Calculated properties

An I atom (bonded to 3 Ru of the surface; one of 2 alike) of reacted SiH2I2 (split into Si (on Ru), 2 × H (on Ru) and 2 × I (on Ru)) on bare Ru(0001) (coverage 0.99 per nm²) was studied in PBEsol ΔSCF on r²SCAN+rVV10 geometries (remark: its lab check passed, but had no case like this; other products may be lower), where its I 3d5/2 binding energy (referenced to the Fermi level, calibrated to one measured line) equals 619.95 eV.

Within PBEsol ΔSCF on r²SCAN+rVV10 geometries, an I atom (bonded to Hf; I-Hf 2.69 Å; one of 2 alike) of intact adsorbed HfI4 on non-crystalline SiO2 carrying 4.1 OH per nm² of surface (coverage 0.69 per nm²) (remark: its lab check passed, but had no case like this; one small patch, and a learned potential made the glass; the surface is metastable, as it has a lower form) is found to have an I 3d5/2 core ionization energy (relative to the vacuum level of the surface with no adsorbate, calibrated using one experimental peak) of 624.73 eV.

An I atom (bonded to Hf, and to Al of the surface) of intact adsorbed HfI4 on non-crystalline Al2O3 carrying 7.2 OH per nm² of surface (coverage 0.90 per nm²) was studied in r²SCAN ΔSCF on r²SCAN+rVV10 geometries (remark: its lab check passed, but had no case like this; one small patch, and a learned potential made the glass; the surface is metastable, as it has a lower form; a bond of the surface opens), where its I 3d5/2 core ionization energy (relative to the vacuum level of the surface with no adsorbate, calibrated using one experimental peak) equals 623.96 eV.

Within PBEsol ΔSCF on r²SCAN+rVV10 geometries, an I atom (bonded to C, and to Ti of the surface) of intact adsorbed EtI on bare, unpassivated (100) TiN (coverage 0.86 per nm²) (remark: its lab check passed, but had no case like this) is found to have an I 3d5/2 binding energy (referenced to the Fermi level, calibrated to one measured line) of 620.74 eV.